| formula | system | theory | remark | activation barrier with respect to the separately adsorbed reactants [eV] |
|---|---|---|---|---|
| adsorbed CoCl2 + adsorbed H → adsorbed CoCl + adsorbed HCl on Si-terminated CoSi2(111) | - | optB88-vdW//rev-vdW-DF2 | the same calculation in rev-vdW-DF2 missed its lab check; the saddle is only one stage's, and another may be higher; DFT didn't follow the whole path | 1.04 |
| (CH3)3CNH2 + O → CH3C(CH2)(CH3)NH2 + OH reaction with all species adsorbed on W(110) | - | RPBE//rev-vdW-DF2 | - | 1.70 |
| Rh(CH2CHCHCH2) + O → Rh(CH2CHCCH2) + OH reaction with all species adsorbed on Rh(111) | - | r2SCAN+rVV10//rev-vdW-DF2 | the same calculation in rev-vdW-DF2 missed its lab check; the slab's lower magnetic state isn't used | 1.44 |
| the reaction TiF2* + H* → TiF* + HF* on Si-terminated C49-TiSi2(021) (axes a < c < b) | - | rev-vdW-DF2 | this method missed its lab check; the surface itself rearranges; the saddle is only one stage's, and another may be higher; DFT didn't follow the whole path | 1.74 |
| formation of Sc(CH3CH(CH2)CH3)I2* and Al(CH3CH(CH2)CH3)2I* from ScI2* and Al(CH3CH(CH2)CH3)3I* on the Al/Sc-terminated Al3Sc(111) slab | - | rev-vdW-DF2 | this method missed its lab check; an adsorbate has partly split; the saddle is only one stage's, and another may be higher; the barrier may be too low, as DFT didn't follow the whole path; DFT didn't follow the whole path | 0.28 |
| Langmuir-Hinshelwood step hfac* + H2O* → Hhfac* + OH* on Ir(111) | Hhfac: hexafluoroacetylacetone (enol), hfac: hexafluoroacetylacetonate | RPBE//rev-vdW-DF2 | a lower minimum lies just before the saddle; the top lies below the separated reactants or products | 0.22 |
| hydrogen abstraction from H2O* by acac*, yielding OH* and Hacac*, on Mo(110) | Hacac: acetylacetone (enol), acac: acetylacetonate | RPBE//rev-vdW-DF2 | - | 0.43 |
| the reaction cyclo[C(CH2CH3)CHCH(O)CHCH]* + O* → cyclo[C(CHCH3)CHCH(O)CHCH]* + OH* on Ru(10-11) | - | rev-vdW-DF2 | this method missed its lab check | 1.24 |